DFT results

Q: What does DFT (PBEsol) give for a homoepitaxial Cu adatom at a close-packed step of Cu(100), Zn solute atoms sitting in every other site of the step edge (remark: the same calculation in r2SCAN+rVV10 missed its lab check on barriers; the added element's arrangement is assumed)?
A: The E_a for hopping on the upper terrace is 0.633 eV, the diffusion barrier for hopping along the lower step edge is 0.408 eV, the E_a for step descent by hopping (initial state at the upper step edge) is 0.878 eV, the ES barrier for descent by hopping, E_saddle(step) − E_saddle(terrace) is 0.341 eV, the downhill exchange barrier at the step, from the upper edge is 0.403 eV and the Schwoebel barrier for exchange at the step edge (descent saddle less terrace saddle) is -0.134 eV.